With LDA, we obtain for a neutral vacant Hf site (Va_Hf) in hafnium indium carbide MAX phase (32-atom cell) a DOS near EF (about ±0.4 eV) of 0.431 states/eV per atom. Calculations on neutral antisite S on the Se sublattice (S_Se) (next to 3 W) in Nb1 S2 Se2 W1 (No. 156) (24-atom cell) with GFN1-xTB (tight binding) yield a DOS near EF (about ±0.4 eV) of 0.506 states/eV per atom. With r2SCAN, we obtain for MoReS2Te2 (Imm2) a DOS near EF (about ±0.4 eV) of 0.410 states/eV per atom. With PBEsol, we obtain for intermetallic AgAu₇Zn₈ (No. 221) a DOS near EF (about ±0.4 eV) of 0.230 states/eV per atom. With LDA, we obtain for Se1 Te1 Zr1 (No. 187) a DOS near EF (about ±0.4 eV) of 0.542 states/eV per atom. With r2SCAN, we obtain for S at the N position (S_N) (site 1 of 3) in TaNb₄N₅ (tantalum niobium nitride) (No. 187) (1 in 20) a DOS near EF (about ±0.4 eV) of 0.086 states/eV per atom. Calculations on a neutral vacant Mo site (Va_Mo) in NbMoSe₄ (niobium molybdenum selenide) (No. 187) (24-atom cell) with LDA yield a DOS near EF (about ±0.4 eV) of 0.750 states/eV per atom. With PBEsol, we obtain for Ga at the Si position (Ga_Si) in C1 Ge1 Si2 (No. 115) (6.25% Ga) a DOS near EF (about ±0.4 eV) of 0.168 states/eV per atom. With PBE, we obtain for Zn substituting for Au in PdAu (R-3m) (1 in 16) a DOS near EF (about ±0.4 eV) of 0.563 states/eV per atom. Calculations on a neutral Pd vacancy (next to 2 Li and 10 Pd) in LiPd7 (Fm-3m) (32-atom cell) with r2SCAN (remark: doubtful) yield a DOS near EF (about ±0.4 eV) of 1.098 states/eV per atom. Calculations on body-centered cubic tungsten with r2SCAN yield a DOS near EF (about ±0.4 eV) of 0.409 states/eV per atom. Calculations on Hf3Ge4Si2 (C222) with PBEsol yield a DOS near EF (about ±0.4 eV) of 0.363 states/eV per atom.